A nanosheet of MoS$_{2}$Se$_{2}$W (+1.5% biaxial strain in its plane) was studied in DFT-PBE, where its ΔE vs. the undeformed cell equals 5.901 meV atom⁻¹ and its average in-plane stress (tensile positive) equals 2.152 N/m.

MoO$_{9}$W$_{2}$ in #65 (+1.5% shear strain between [100] and [010]) was studied in MACE-MPA-0 (machine-learned potential), where its ΔE vs. the undeformed cell equals 2.391 meV atom⁻¹ and its shearing stress equals 3.558 GPa.

Ni$_{2}$PdPt in #12 (+2% uniaxial strain along [100], other dimensions held) was studied in EAM (force field), where its ΔE vs. the undeformed cell equals 4.659 meV atom⁻¹ and its σ$_{uniaxial}$ (tensile > 0) equals 5.649 GPa.

Within DFT-PBE, a nanosheet of carbon (+1.6% biaxial strain in its plane) is found to have a ΔE vs. the undeformed cell of 16.71 meV atom⁻¹ and an average in-plane stress (tensile positive) of 6.164 N/m.

Mg2CdZnO4 in Pm (+1.12% shear strain between [001] and [010]) was studied in DFT-r2SCAN, where its ΔE vs. the undeformed cell equals 0.151 meV atom⁻¹ and its shearing stress equals 0.338 GPa.

ordered W$_{0.5}$Mo$_{0.5}$Te$_{2}$ in #164 (-1.6% biaxial strain in the (0001) plane) was studied in rev-vdW-DF2 (remark: doubtful), where its ΔE vs. the undeformed cell equals 6.526 meV atom⁻¹.

Within DFT-PBEsol, aluminium oxide in #148 (-4.5% biaxial strain in the (0001) plane, other dimensions held) is found to have a ΔE vs. the undeformed cell of 71.14 meV atom⁻¹ and a mean in-plane stress (negative in compression) of -30.80 GPa.

W3MoO12 in Pmm2 (+3% uniaxial strain along [010]) was studied in DFT-PBE (remark: doubtful: it includes the strain energy of another functional's geometry), where its ΔE vs. the undeformed cell equals 3.569 meV atom⁻¹.

Within PET-OMat-S+D3(BJ) (machine-learned potential), ordered SnSe$_{1.25}$S$_{0.75}$ in #8 (+0.5% uniaxial strain along [100]) is found to have a ΔE vs. the undeformed cell of 0.130 meV atom⁻¹ and a σ$_{uniaxial}$ (tensile > 0) of 0.327 GPa.

ordered Sn$_{0.25}$Si$_{0.75}$ in #42 (+5.4% shear strain between [100] and [001]) was studied in DFT (LDA), where its ΔE vs. the undeformed cell equals 9.146 meV atom⁻¹ and its shearing stress equals 2.262 GPa.

Ba$_{3}$HfO$_{9}$Ti$_{2}$ in #25 (+1.6% biaxial strain in the (001) plane, other dimensions held) was studied in DFT-PBE, where its ΔE vs. the undeformed cell equals 7.320 meV atom⁻¹ and its mean in-plane stress (negative in compression) equals 5.436 GPa.

Within DFT (LDA), SnSi2O6 in C222 (+1% uniaxial strain along [010]) is found to have a ΔE vs. the undeformed cell of 0.181 meV atom⁻¹ and a σ$_{uniaxial}$ (tensile > 0) of 0.466 GPa.